First-principles data

Formula & Symmetry & System & Method & Remark & Result \\
\hline
ZrSnSSe$_3$ & P3m1, #156 & (0001) biaxial strain, ε = +1% & PBE+D3(BJ) & - & E$_{strained}$ − E$_{unstrained}$ 1.979 meV per atom; ⟨σ$_∥$⟩ (tension positive) 1.306 GPa \\
intermetallic YMnCo & Imma, #74 & (001) biaxial strain, ε = -1% & MACE-MPA-0 (machine-learned potential) & - & E$_{strained}$ − E$_{unstrained}$ 0.813 meV per atom; ⟨σ$_∥$⟩ (tension positive) -0.819 GPa \\
SrPbSn2O6 & Amm2 & - & mBJ & - & calculated E$_g$^dir 3.149 eV \\
thallium lutetium telluride TlLuTe$_2$ & R$\bar{3}$m, #166 & same cell size and shape as TlSbTe$_2$ & r²SCAN & - & calculated E$_g$^dir 1.658 eV \\
cobalt copper arsenide Co$_2$Cu$_2$As & P2, #3 & - & PBE & - & lattice parameter along the a axis 4.968 Å; lattice constant b 5.173 Å; lattice parameter c 5.011 Å; lattice angle β of the conventional cell 92.70 deg \\
lead tin selenide Pb$_2$SnSe$_3$ & Pmmm, #47 & P = 3 GPa & PBEsol & - & N(E) within ~0.4 eV of E$_F$ 0.403 states/eV per atom \\
2H-BaMnO3 & P63/mmc & +0.75% biaxial strain in the (0001) plane & PBEsol & doubtful: the gap is so narrow that the bands may be crossed or inverted & calculated band gap 0.02 eV \\
SiPb & P63/mmc & - & PBEsol & doubtful: it includes the strain energy of another functional's geometry & energy relative to the I$\bar{4}$m2 phase 26.98 meV per atom \\
TiCoMoAl & F-43m & - & revTPSS & doubtful: the cell isn't fully relaxed & net spin moment 0.73 Bohr magnetons per atom \\
yttrium scandium aluminum nitride YScAlN$_3$ & Imm2, #44 & [001] axis strained uniaxially by +1.2% & PBEsol & - & maximum distance from Y to its first-shell neighbors 2.378 Å; average strain perpendicular to the loading direction -0.258 % \\
YLuRu6C4 & P6/mmm & +2.25% biaxial strain in the (0001) plane & PBE & - & mean atomic volume 12.9 Å³ per atom \\
Sn$_2$SbVO$_6$ & Amm2, #38 & - & HSE06 & - & calculated band gap 1.86 eV \\
WMoSe$_2$Te$_2$ & P$\bar{6}$m2, #187 & - & optB88-vdW & - & bulk modulus B$_0$ 42 GPa \\
europium tin nitride EuSnN$_2$ & P3m1, #156 & (0001) biaxial strain, ε = -0.8% & PBEsol & doubtful & spin polarization near the Fermi level 89.56 % \\
GeBiSb$_3$Te$_7$ & P3m1, #156 & [1$\bar{1}$00] axis strained uniaxially by -2.4% & rev-vdW-DF2 & - & E$_{strained}$ − E$_{unstrained}$ 3.358 meV per atom; uniaxial stress σ (positive in tension) -1.346 GPa \\
SnPt3Se8 & C2/m & - & GFN1-xTB (tight binding) & - & N(E) within ~0.4 eV of E$_F$ 0.305 states/eV per atom \\